DFT results

1. rhombohedral ordered TaSi1.5Ge0.5C2 (R3m), under 6 GPa: MS-B86bl D(E) averaged from about 0.2 eV below to about 0.2 eV above E_F 0.280 states/eV per atom
2. tetragonal Pt5Au (P4/mmm), (001) plane strained biaxially by -2.4%: DFT (PBEsol) (remark: doubtful) energy relative to the unstrained structure 13.18 meV per atom
3. orthorhombic TiCrMo (Imma): DFT (PBEsol) (remark: without LO-TO splitting) highest phonon wavenumber at q = 0 (without LO–TO splitting) 398 cm^-1
4. tetragonal YMn2Al2C (P4/mmm): DFT (PBEsol) net magnetization 0.3 μB per atom
5. monoclinic Ta2CrMn2V (C2/m): DFT (PBEsol) net magnetization 0.2 μB per atom
6. monoclinic BaAg2HfSe2S2 (C2): DFT (PBEsol) E_f -1.1 eV atom⁻¹
7. Cu2ZnZrSe4 (I-42m), +3% shear strain between [001] and [100]: DFT (PBEsol) (remark: doubtful) static relative permittivity 14
8. rhombohedral Cd7S5SeTe (R3m): DFT (PBEsol) D(E) averaged from about 0.4 eV below to about 0.4 eV above E_F 0.132 states/eV per atom
9. tetragonal NiZnTe (P4/nmm): HISS lowest zone-center optical phonon frequency (negative if imaginary) 34.59 cm^-1
10. TlInPbBr2I2 (Cm): DFT (PBEsol) polycrystalline shear wave velocity 1.030 km/s, Debye temperature from elastic constants 103.2 K
11. cubic K2GeH6 (Fm-3m), constrained to the K2SiH6 lattice: DFT (r2SCAN) lowest zone-center optical phonon frequency (negative if imaginary) 134.8 cm^-1
12. hexagonal Ti4AuInC2 (P-6m2): AM05 E_f -0.7 eV atom⁻¹